First-principles data

Compound; Case; Method; Remark; Result
Si(100)-(2×1), with one F on each dimer atom; "etch step F2(g) → F (on a further Si) + F (on a further Si and a further Si), with the surface's Si-Si parted (the first reaction of F2 near the Si-Si back bond of (*Si)SiF3; once the site has reacted with 2 F2), 1.18 nm² cell"; transition-state theory on r2SCAN+rVV10; "this method missed its lab check on barriers; a lower path may exist; another bond may react more easily; the saddle may be that of another motion"; "log10 of the reaction rate per free site (s⁻¹) from the gas at 1 Torr and 25 °C 3.6; log10 of the reaction rate per free site (s⁻¹) from the gas at 1 Torr and 250 °C 3.4; log10 of the reaction rate per free site (s⁻¹) from the gas at 1 Torr and 600 °C 3.4; log10 of the rate constant (s⁻¹) from the adsorbed state at 25 °C 10.6"
(101) face of low cristobalite (SiO2) bearing 4.9 F atoms per nm²; "etch step (*O)2SiF2 + CF4(g) → (*O)SiF3 + *OCF3 (CF4 breaking the Si-O back bond; once the site has reacted with 1 HF), simulation box with 1.63 nm² in-plane area"; transition-state theory on rev-vdW-DF2//r2SCAN+rVV10; r2SCAN+rVV10 missed its lab check on barriers; "log10 of the reaction rate per free site in s⁻¹ from the gas phase at 1 Torr and 25 °C -49.8; log10 of the reaction rate per free site in s⁻¹ from the gas phase at 1 Torr and 250 °C -27.8; log10 of the reaction rate per free site in s⁻¹ from the gas phase at 1 Torr and 600 °C -15.8; log10 of the rate constant in s⁻¹ for reaction from the adsorbed state at 25 °C -41.8; log10 of the rate constant in s⁻¹ for reaction from the adsorbed state at 250 °C -19.0"